Formula & Case & Theory & Remark & Energy relative to AbC AccA stacking [meV per unit cell] & Interlayer distance between facing atomic planes [Å] & Change in electrostatic potential from the bottom vacuum to the top vacuum [mV] \\
\hline
a bilayer of GaSe-type GaInS2 (S-In-Ga-S from the bottom) on ZrS2 midway between AbC AccA and AbC BaaB stacking & sites lettered from the bottom, anions in capitals, strained to a common lattice & r2SCAN+rVV10 & not checked against measurements & 18.94 & 3.171 & 428.4 \\
antiparallel bilayer of GaSe-type InS on SnSe2 midway between AbC AccA and AbC BaaB stacking & registry given bottom first, anions in caps, strained to a shared lattice constant a & LDA & not checked against measurements & 20.45 & 2.995 & 3.1 \\